Calculated properties

Task: estimate the SevenNet-0 (machine-learned potential) result for the titanium indium oxide TiInO3 (R3c).
Answer: B_0 126 GPa

Q: What does LDA give for ordered TaWMoAs2.5P0.5 (Cm)?
A: The mass per unit volume is 11.61 g/cm³, the mean nearest-neighbor separation is 2.514 Å, the lattice parameter along the a axis is 6.606 Å, the b-axis length is 6.653 Å, the lattice parameter c is 8.790 Å and the conventional unit-cell parameter β is 100.8 degrees.

Task: estimate the PBEsol result for the (001) surface of PbF2 (P212121) (12.1 Å film).
Answer: E_vac − E_CBM 2.3 eV

Q: What does PBEsol give for Hf2Zr2TaNbN6 (C2)?
A: The volume per atom is 11 Å³ per atom.

Task: estimate the r2SCAN+rVV10 result for BiSbSeTe2 (R3m).
Answer: calculated minimum direct energy gap 0.366 eV

Task: estimate the LAK result for a sheet of Si3H (P-3m1) (1 layer).
Answer: E_vac − E_CBM 3.4 eV

Task: estimate the PBE result for a Pb atom occupying a Ti lattice site (site 2 of 2) in Ti2HfCN2 (Imm2) (sublattice concentration 1/10) (remark: doubtful: it includes the strain energy of another functional's geometry).
Answer: ΔE_sub 8.3 eV

Task: estimate the r2SCAN result for the (101) surface of β-copper(I) tetraiodomercurate(II) (I-42m) (film thickness 5.4 Å).
Answer: ionisation energy 5.5 eV

Task: estimate the r2SCAN result for N substituting for O (4-fold site) in M'-YTaO4 (P2/c) (12.5% N).
Answer: net μ_spin per cell 1 μ_B

Task: estimate the RPBE result for neutral antisite Au on the Sn sublattice in Au2In3Sn intermetallic (R3m) (24-site supercell) (remark: doubtful).
Answer: density of states N(E) averaged over approximately E_F ± 0.4 eV 0.335 states/eV per atom

Task: estimate the PBEsol+U result for a (10-10) thin film of zinc sulfide (about 10 Å thick, with tellurium in place of the outermost sulfur).
Answer: ionisation energy 4.5 eV

Q: What does PBEsol give for the neutral H interstitial in ordered Ge0.875Si0.125 (Amm2) (germanium-rich, 32 atoms/cell)?
A: The defect formation energy is 1.4 eV.

Task: estimate the PBE+D3 result for the (001) surface of rutile SnO2 (P42/mnm) (8.0 Å film).
Answer: surface energy σ 2.1 J/m²

Task: estimate the PET-OMat-S (machine-learned potential) result for a neutral Ga monovacancy in alpha-gallium oxide (gallium-rich, 40 atoms/cell).
Answer: defect formation energy 8.6 eV

Q: What does MACE-MPA-0 (machine-learned potential) give for a neutral Ru monovacancy in yttrium ruthenium boride YRu3B2 (P6/mmm) (36-site supercell, all Δμ = 0 relative to the elemental phases)?
A: The defect formation energy is 2.2 eV.

Q: What does SevenNet-0 (machine-learned potential) give for the lead strontium niobium oxide PbSrNb2O6 (I-42m)?
A: The volume per atom is 14 Å³ per atom.

Task: estimate the r2SCAN result for ordered In1.5Al0.5O3 (R3) (remark: doubtful).
Answer: directionally averaged hole effective mass (harmonic mean) 2.581 mₑ

Q: What does AM05 give for a Cu atom occupying a Ru lattice site in RuNiAl4 intermetallic (R-3m) (sublattice concentration 1/4) (remark: doubtful: it includes the strain energy of another functional's geometry)?
A: The ΔE_sub is 0.1 eV.

Task: estimate the r2SCAN result for ordered HfSn0.5Si0.5O4 (I-4m2).
Answer: volume per atom 12 Å³ per atom

Q: What does r2SCAN give for TiRuO4 (Cmmm)?
A: The density of states N(E) averaged over approximately E_F ± 0.2 eV is 0.390 states/eV per atom, the near-E_F spin polarization is -91.54 % and the maximum spin magnetic moment on a single atom is 1.150 μ_B.

Task: estimate the LDA result for CoIr intermetallic (C2/m).
Answer: density of states N(E) averaged over approximately E_F ± 0.4 eV 1.364 states/eV per atom, near-E_F spin polarization -2.95 % and maximum spin magnetic moment on a single atom 1.320 μ_B

Q: What does PBEsol give for the (110) surface of Cs2Te (Pnma) (9.7 Å film)?
A: The ionisation energy is 3.1 eV.
Experiment gives Cs2Te (Pnma) an ionisation energy of 3.5 eV (photoemission threshold, Eg + Ea).

Task: estimate the PBEsol result for a Se atom occupying a F lattice site (next to 3 F, 1 Lu, 3 O and 3 Y) in LuYO2F2 (R3m) (sublattice concentration 1/8).
Answer: lattice parameter along the a axis 3.674 Å, lattice parameter c 23.78 Å, mean distance between the dopant and its 10 nearest neighbours 3.120 Å and volume change per atom 22.76 %

Task: estimate the PBEsol result for ordered Ta0.5Nb0.5C (100) (C2/m) (film thickness 15.7 Å).
Answer: mean nearest-neighbor separation 2.170 Å, slab thickness between the outermost nuclei 14.18 Å and shortest interatomic distance d_min 2.065 Å

Task: estimate the WC result for full-Heusler LiPd2Ge (110) (film thickness 8.5 Å).
Answer: WF 4.3 eV

Q: What does PBE give for the (101) surface of Zr2Ni intermetallic (I4/mcm) (film thickness 10.0 Å)?
A: The WF is 3.5 eV.

Task: estimate the r2SCAN result for ScAl3O6 (Cm).
Answer: directionally averaged hole effective mass (harmonic mean) 2.232 mₑ

Q: What does LDA give for a nanosheet of tantalum molybdenum selenide TaMoSe4 (Cm) (4 ML)?
A: The density of states N(E) averaged over approximately E_F ± 0.2 eV is 0.569 states/eV per atom.

Q: What does HSE03 give for a P atom occupying a S lattice site (next to 1 Sn and 2 Zr) in a sheet of zirconium tin sulfide ZrSn2S6 (8.33% P-doped)?
A: The E_vac − E_CBM is 5.6 eV.

Task: estimate the PBEsol result for ordered Hf0.25Zr0.75S2 (P1).
Answer: mass per unit volume 5.064 g/cm³, mean nearest-neighbor separation 2.512 Å, lattice parameter along the a axis 6.005 Å, b-axis length 6.082 Å, lattice parameter c 6.362 Å and average distance d_avg from Zr to the 7 nearest atoms 2.604 Å

Q: What does mBJ give for a C atom occupying a N lattice site in w-aluminum nitride (sublattice concentration 1/18)?
A: The net μ_spin per cell is 1 μ_B and the maximum spin magnetic moment on a single atom is 0.336 μ_B.

Q: What does RPBE give for potassium phosphide (0001) (P63/mmc) (film thickness 19.4 Å) (remark: doubtful: it includes the strain energy of another functional's geometry)?
A: The surface energy σ is 0.1 J/m².